DFT results

We ran rev-vdW-DF2 on the reaction Al(CH3)Cl2* → Al(CH3)Cl* + Cl* on Co(0001) (remark: this method puts whole depositions too far uphill; a bond is so stretched that an adsorbate may be little more than its pieces) and found that its reaction energy relative to isolated adsorbed species, without coadsorbate interactions is -0.03 eV. We ran RPBE ΔSCF on r2SCAN+rVV10 geometries on a surface Ta atom (bonded to H and 3 N; level with the adsorbate-free surface's top heavy atom; one of 2 alike) beside reacted EtSH (split into C2H5 (on Ta), S (on Ta) and H (on Ta)) on bare θ-TaN(0001), ending in Ta (coverage 1.12 per nm²) (remark: its lab check passed, but had no case like this; the surface is metastable, as it has a lower form; its calibration, in a metal, may not carry over; other products may be lower) and found that its Ta 4f7/2 core-level binding energy (CLBE, Fermi-level reference, aligned to one measured peak) is 22.67 eV. When the Ru/o-Hf$_{0.5}$Zr$_{0.5}$O$_2$/Ru stack in short circuit ((001)-oriented Pca2_1 film, (0001)-oriented metal) (8 cation planes thick, ordered alloy, hcp Ru strained to fit the film, abrupt single-domain model, polarization counted from cubic fluorite, polarized from bottom to top, with one O moved from the film's outermost layer into the electrode at the top interface, one per 79 Å², neutral cell, planes counted from the interface that the polarization points away from) is calculated with r2SCAN+rVV10 (remark: not checked against measurements; the electrode is strained by up to 5.9%), the defect-induced band shift in cation layer 1 with respect to the Fermi level is -0.03 eV, the defect-induced band shift in cation layer 2 with respect to the Fermi level is -0.03 eV, the defect-induced band shift in cation layer 3 with respect to the Fermi level is -0.04 eV, the defect-induced band shift in cation layer 4 with respect to the Fermi level is -0.06 eV, the defect-induced band shift in cation layer 5 with respect to the Fermi level is -0.08 eV and the defect-induced band shift in cation layer 6 with respect to the Fermi level is -0.10 eV. We ran DD-PBE0 on HSE06 geometries on Ni on Ge's site in rutile GeO2 (P42/mnm) (charge -1, spin 1/2, about D2h symmetry, nucleus: Ge with 6 O at 1.85 to 1.92 Å, 2.84 Å from the atom with the most spin, mean of 2 alike) and found that its germanium-73 quadrupole coupling constant (QCC) is -21.5 MHz and its net unpaired spin inside the atomic Voronoi polyhedron is 0.000 electrons. We ran DFT (r2SCAN) on a Sb atom occupying a Zr lattice site (Sb$_{Zr}$) in zirconium mononitride (ZrN) (Fm-3m) (rich limits set by the pure elements or spontaneous vacancies, ignoring other compounds) (remark: not checked against measurements) and found that its defect formation energy of dissolved Sb, Zr-rich chemical potentials, bulk Sb reference is 6.96 eV and its defect formation energy of dissolved Sb, N-rich chemical potentials, bulk Sb reference is 4.74 eV. We ran ωB97M-V//ωB97X-D3(BJ) on the gas-phase protolysis PtH2(MeCp)(CH3) + H2 → PtH3(MeCp) + CH4 and found that its Eckart tunneling correction factor for the highest transition state at 100 °C is 1.8, its Eckart tunneling correction factor for the highest transition state at 200 °C is 1.4, its Eckart tunneling correction factor for the highest transition state at 300 °C is 1.3 and its Eckart tunneling correction factor for the highest transition state at 400 °C is 1.2. We ran rev-vdW-DF2 on SiF$_4$/RhSi(011) (MnP-type, b < a < c setting, Si-terminated) with 15.2 Si/nm² preadsorbed (1.58 nm² cell) (remark: this method missed its lab check on clean surfaces) and found that its chemisorption or physisorption energy (negative if bound) is -0.25 eV and its ΔE$_{ads}$ relative to the clean surface (positive = weaker adsorption) is -0.01 eV. When a Cr atom occupying an Al lattice site (Cr$_{Al}$) in wurtzite aluminum nitride (charge -2, spin 5/2, about C3v symmetry, nucleus: Cr with 4 N at 2.13 to 2.15 Å, part of the defect and with the most spin) is calculated with hybrid DFT (HSE06) (remark: transition-metal guests' couplings missed their lab check; the orbital term is left out, and may be large), the weakest principal component of the chromium-53 hyperfine interaction is 19.4 MHz, the ⁵³Cr principal hyperfine coupling constant (intermediate in magnitude) is 19.8 MHz, the largest-magnitude principal value of the ⁵³Cr hyperfine tensor is 19.8 MHz and the core-polarisation term in a$_{iso}$(⁵³Cr) is 44.3 MHz. We ran DFT (r2SCAN) on Ga on As's site next to Te on As's site in zinc-blende GaAs (F-43m) (charge -1) (remark: such values missed their lab check, which had only other elements; one k-point can split like atoms by about 0.3 eV) and found that its initial-state Ga 2p core-level binding energy shift relative to the pristine crystal for an atom 1.5 Å from the defect center is -0.78 eV, its initial-state Ga 2p core-level binding energy shift relative to the pristine crystal for an atom 2.0 Å from the defect center is -2.33 eV, its Ga 2p core-electron binding energy shift ΔCEBE referenced to defect-free bulk (initial-state model, mean of 2 atoms at a distance of 3.1 Å from the defect centre) is -0.99 eV, its Ga 2p core-electron binding energy shift ΔCEBE referenced to defect-free bulk (initial-state model, mean of 2 atoms at a distance of 3.3 Å from the defect centre) is 0.05 eV, its initial-state Ga 2p core-level binding energy shift relative to the pristine crystal for an atom 4.2 Å from the defect center is -1.02 eV and its initial-state Ga 2p core-level binding energy shift relative to the pristine crystal for an atom 4.5 Å from the defect center is 0.06 eV. We ran PBEsol on r2SCAN+rVV10 geometries on a free-standing (111) film of 6 cation layers cut from polar orthorhombic (Pca21) ZrO2 (polar axis c, with 1 × (OH⁻ added on the positive face and H⁺ added on the negative face), doped with 1 Sr for Zr and 1 O vacancy per 46 Å² cell, dopants in the middle layers) (remark: not checked against measurements; the doped film is only metastable; sensitive to the arrangement of H; its sign can depend on which middle layer the dopants took) and found that its E$_{vac}$ offset change vs. undoped film (P+ face minus P− face) is 0.10 eV. When a vacancy–As defect pair (V$_{Si}$–As$_{Si}$) in quartz (silicon dioxide) (P3$_2$21) (in its lowest form at each charge) is calculated with DD-r2SCAN (remark: depends on the cell's size; the supercell may bias an open shell's anisotropy; not checked against measurements), the minimum principal component of the elastic dipole tensor, charge state +1, Fermi level at the valence band maximum (positive for expansion) is -26.6 eV, the middle principal elastic dipole moment at charge +1, Fermi level at VBM (sign convention: positive expands the crystal) is 1.6 eV and the maximum principal elastic dipole, charge +1, E$_F$ − E$_{VBM}$ = 0 (positive for expansion) is 13.1 eV. When an Al–Al defect pair (Al$_{Si}$–Al$_{Si}$) in 4H-silicon carbide (P6$_3$mc) (4H polytype, charge 0, spin 1, on the quasi-cubic site of Si and the quasi-cubic site of Si, about Cs symmetry, nucleus: C with 3 Si at 1.86 Å and 1 Al at 1.97 Å, 3.26 Å from the atom with the most spin, mean of 2 alike) is calculated with r2SCAN on HSE06 geometries (remark: the ground state is unsure; probably depends on the cell's size; in a test radical the isotropic part was over 25% off the all-electron value), the isotropic HFCC for ¹³C is 4.54 MHz and the axial component b of the carbon-13 hyperfine tensor (A∥ = a + 2b) is 2.65 MHz. We ran PBE0-D3(BJ)//ωB97X-D3(BJ) on the gas-phase dissociative ionization e⁻ + YCl2(NHtBu) → YCl2 + NHtBu⁺ (rearranged) + 2 e⁻ (remark: not checked against measurements) and found that its thermochemical threshold at 0 K is 8.93 eV. We ran DFT (r2SCAN) on a free-standing (100) slab, 4.88 nm thick, of PtAl (P2$_1$3) (40 atomic layers, both faces Al/Pt-terminated and cut 0.92 Å above the next Al/Pt layer, 300 K, current along the more conductive in-plane <100> axis, by projection on atomic spheres) and found that its ballistic conductance projected onto layer 19 from the top (Al + Pt), normalized to the total is 2.2 %, its ballistic conductance projected onto layer 20 from the top (Al + Pt), normalized to the total is 2.3 %, its ballistic conductance projected onto layer 21 from the top (Al + Pt), normalized to the total is 2.2 %, its ballistic conductance projected onto layer 22 from the top (Al + Pt), normalized to the total is 2.4 %, its ballistic conductance projected onto layer 23 from the top (Al + Pt), normalized to the total is 2.2 % and its ballistic conductance projected onto layer 24 from the top (Al + Pt), normalized to the total is 2.3 %. We ran TASK on an O vacancy near the interface of amorphous SiO2 on β-Ga2O3(-201) (5.7 Å into the amorphous SiO2 from interface 1, at a site bonded to 2 Si) (remark: one site in one model; shallow levels aren't counted) and found that its stable charge with the Fermi level at the VBM of β-Ga$_2$O$_3$ is 2 e and its favoured charge state q at E$_F$ = E$_{CBM}$ of β-Ga$_2$O$_3$ is 0.00 e. When an O atom (bonded to 1 Ga and 3 Zn; 3.15 Å from the defect) at interstitial H (charge -1; as a hydroxyl; nearest metals Zn at 2.4 Å, Zn at 2.4 Å, Ga at 2.6 Å, In at 2.7 Å and Ga at 3.0 Å) in amorphous phase of In-Ga-Zn-O with 1:3:6 cation stoichiometry is calculated with LAK on r2SCAN geometries (remark: such values missed their lab check; a learned potential made the glass; metals trap two of the electrons, and in HSE06 such forms are almost never as stable as charge +1; includes a lasting rearrangement of the glass), the oxygen-17 quadrupolar coupling C_Q is -3.02 MHz. We ran r2SCAN+rVV10 on an O vacancy near the interface of amorphous Al2O3 on monolayer MoS2 (1.5 Å into the amorphous Al2O3 from interface 1, at a site bonded to 3 Al, Fermi level at the VBM of monolayer MoS2, against O2 molecules) (remark: one site in one model; includes a wider rearrangement of the stack; not converged with the cell's size; a lower structure may be missing; not checked against measurements) and found that its ΔH$_f$ (q = +2) is 1.33 eV. We ran DD-r2SCAN on Cu substituting for B in zinc-blende BAs (ground-state configuration in each charge state) (remark: not checked against measurements) and found that its minimum principal component of the elastic dipole tensor, charge state -1, Fermi level at the valence band maximum (positive for expansion) is 4.7 eV, its middle principal elastic dipole moment at charge -1, Fermi level at VBM (sign convention: positive expands the crystal) is 12.8 eV and its maximum principal elastic dipole, charge -1, E$_F$ − E$_{VBM}$ = 0 (positive for expansion) is 12.8 eV. We ran LC-ωPBE-D3(BJ)/SMD//B3LYP-D4 on B–O bond cleavage in B(OH)F-OSi(OH)$_3$ (a borosilicate glass cluster model) by H$_2$F$_3$⁻ in aqueous solution (3 further explicit waters, etchant at 1 mol/L, associative path) (remark: this method missed its lab check; the change with temperature is unreliable; rough, as its top isn't a saddle) and found that its lg(k/s⁻¹) per bond from Eyring theory at 80 °C and c(etchant) = 1 mol/L is 5.9. When an O atom (in C2H3O2; bonded to C, and to La of the surface; accepting an H bond from O) of the adsorbed product of the step OH* + AcOH → OAc* + H2O on hexagonal La$_2$O$_3$(0001) hydroxylated to 10.0 OH groups/nm² (coverage 0.83 per nm²) is calculated with PBEsol ΔSCF on r2SCAN+rVV10 geometries (remark: its lab check passed, but had no case like this; one of several forms of this termination; the surface is metastable, as it has a lower form; the product may have lower forms; a little less sure, as it converged slowly), the E$_B$(O 1s) (adsorbate-free surface E$_{vac}$ = 0, calibrated to one experimental line) is 535.74 eV. When a Ga atom (bonded to 5 O; 2.46 Å from the defect) at an O vacancy holding one H (charge +1; as H on metal; the missing O was bonded to 2 In and 2 Ga; nearest metals Ga at 2.0 Å, In at 2.0 Å, In at 2.2 Å, Ga at 2.5 Å and Ga at 3.7 Å) in a-In-Ga-O (cation ratio In:Ga = 2:1) is calculated with DFT (r2SCAN) (remark: not checked against measurements; a learned potential made the glass; without the cell's charged background, about 0.2 eV higher per unit of positive charge; with the core hole its sign may differ), the ΔE$_B$(Ga 1s, initial state) with respect to the pristine-film Ga average is 0.27 eV and the initial-state chemical shift of the Ga 1s XPS binding energy from the same atom's defect-free value is 0.10 eV. When W(CH$_3$)$_3$F$_3$ + Al(CH$_3$)$_3$ → W(CH$_3$)$_4$F$_2$ + Al(CH$_3$)$_2$F (gas-phase ligand exchange) is calculated with ωB97X-D3(BJ), the entropy of the singlet transition state for step 2 of 2 relative to the separated reactants at 298 K and 1 bar is -207.2 J/(mol K) and the zero-point vibrational energy (ZPVE) of the transition state relative to the separated reactants for singlet step 2 of 2 is 9.5 kJ mol⁻¹. We ran HSE06 ΔSCF on a Ga atom (bonded to 4 N at 1.91 to 1.95 Å; 3.8 Å from the defect's centre; 1.0 Å into the GaN from the interface at the Ga face (0001) of GaN) at interstitial H (charge -1; 2.3 Å into the Al0.25Ga0.75N from the interface at the Ga face (0001) of GaN) in a stack of epitaxial Al$_{0.25}$Ga$_{0.75}$N constrained to the in-plane lattice of its GaN(0001) substrate (remark: atoms' shifts narrowly missed their lab check; one small model of the interface; the alloy is an ordered stand-in) and found that its ΔBE (Ga 2p, same atom, with defect minus without) is -0.44 eV. When Ga diffusing by the vacancy mechanism in zirconium (Zr) (P6$_3$/mmc) (on Zr's site, paired with a vacancy of Zr) is calculated with optB86b-vdW on r2SCAN geometries (remark: not checked against measurements), the migration energy in the (001) plane is 0.89 eV, the upper bound on the migration barrier for three-dimensional diffusion is 0.98 eV, the energy of the highest solute–vacancy exchange transition state above the lowest-energy solute–vacancy pair is 0.89 eV and the vacancy–solute binding energy, positive for attraction is 0.04 eV. When the reaction Ca* + 2 F* + 2 SiBr4(g) → Ca vacancy + CaBr2(g) + 2 SiFBr3(g) at a top Ca atom (originally bonded to 7 F) on CaF$_2$(111) (1.52 nm² cell) is calculated with rev-vdW-DF2//r2SCAN+rVV10 (remark: r2SCAN+rVV10 missed its lab check on which materials etch), the energy of the overall reaction per atom removed is 4.54 eV. When a Ga vacancy near the SiO$_2$/GaN(1-100) interface (6.3 Å into the GaN from interface 1, at a site bonded to 4 N) is calculated with TASK (remark: one site in one model; shallow levels aren't counted; the defect moves or rebonds away from this site), the lowest-energy charge state with the Fermi level at the GaN valence band edge is 3 e and the stable charge state for the Fermi level at the GaN conduction band minimum is -3 e. When a single gold atom on the (100) face of niobium is calculated with r2SCAN+rVV10 (remark: this method missed its lab check on barriers), the surface migration energy by the hopping mechanism, easiest direction is 0.636 eV and the exchange-mechanism migration barrier of the adatom at the surface is 1.177 eV. When Cu at a substitutional site (Cu$_{Ge}$) in α-germanium (at the measured lattice, charge 0, spin 1/2, about Cs symmetry, nucleus: Ge with 4 Ge at 2.45 to 2.47 Å, 6.12 Å from the atom with the most spin, mean of 4 alike) is calculated with hybrid DFT (HSE06) (remark: probably depends on the cell's size; sensitive to the k-mesh; the isotropic part lacks core polarization), the principal HFCC A(⁷³Ge), smallest in magnitude is -1.35 MHz, the germanium-73 hyperfine tensor eigenvalue with the middle absolute value is -1.43 MHz and the principal component of A(⁷³Ge) with the largest absolute value is -4.96 MHz. We ran PBEsol on HSE06 geometries on a Mg–Ge defect pair (Mg$_{C}$–Ge$_{C}$) in diamond (carbon) (charge +1, spin 1/2, about Cs symmetry, nucleus: C with 4 C at 1.48 to 1.57 Å, 1.48 Å from the atom with the most spin, mean of 2 alike) and found that its isotropic HFCC for ¹³C is -7.42 MHz, its axial component b of the carbon-13 hyperfine tensor (A∥ = a + 2b) is 2.36 MHz and its net unpaired spin inside the atomic Voronoi polyhedron is 0.012 electrons. We ran r2SCAN+rVV10 on the reaction Sn-O + H2O → Sn-OH + H-O of one molecule with one Sn-O bond in SnO$_2$ (amorphous) (at one 2.05 Å bond picked for a low transition state, with the attacked Sn bonded to 5 O, and the leaving O to 3 Sn at angles of 106° and 126° to the bond, with the molecule beside it, before it reacts) (remark: a learned potential made the glass; other bonds change too) and found that its Sn–O distance for the scissile bond (attacked to departing atom) is 2.17 Å, its r(Sn_attacked–O_molecule) is 2.45 Å, its O–H distance (O from the molecule, H the transferred atom) is 1.03 Å and its distance of the transferred hydrogen atom from the leaving oxygen atom is 1.53 Å. When an O atom (bonded to 2 In and 1 Zn; 3.22 Å from the defect) at an O vacancy (charge 0; the missing O was bonded to 2 In and 2 Zn; nearest metals Zn at 1.5 Å, In at 1.9 Å, In at 2.0 Å, Zn at 2.9 Å and Zn at 3.5 Å) in amorphous phase of In-Ga-Zn-O with 5:1:3 cation stoichiometry is calculated with DFT (r2SCAN) (remark: such values missed their lab check; a learned potential made the glass; the structure isn't a minimum in HSE06), the oxygen-17 quadrupolar coupling C_Q is 5.14 MHz and the EFG asymmetry parameter η is 0.52. We ran RPBE on a regular Si-N bond near the interface of Si3N4 on Si(001) (1.8 Å into the amorphous Si3N4 from interface 1, total charge 0, reaction: among the atoms of Si-N + H2O, a step that breaks Si-N and O-H and forms Si-O and N-H) (remark: one path at one site in one model; a more direct path may be much lower; not checked against measurements) and found that its relative energy of the transition state (zero: separated neutral site and H$_2$O gas molecule) is 2.09 eV.